Simulation summary

formula	space group	method	remark	magnetic moment [Bohr magnetons per atom]
CsAgMoS4	I-4	r²SCAN+rVV10	-	0.00
Hf6Nb2Mn11	P-6m2	PBEsol	the magnetic order is undecided	0.18
GeRuO3	Cmc21	r²SCAN	-	0.00
ScNb2Pd	P4/mmm	r²SCAN	-	0.00
Mn2SiO4	Fddd	HSE06	-	0.00
LiFeAsO4	Fdd2	r²SCAN+U	the magnetic order is undecided	0.00
LuYRh8B8	P-4m2	r²SCAN	-	0.00
Co4Si3	R3c	r²SCAN	-	0.14
Mn2AsTe	I4/mmm	r²SCAN	-	0.00
RbAgSnBi2	I4mm	r²SCAN	-	0.00
Ba2MoS4	Pnma	r²SCAN	-	0.00
zeta-V2O5	C2/m	r²SCAN	-	0.00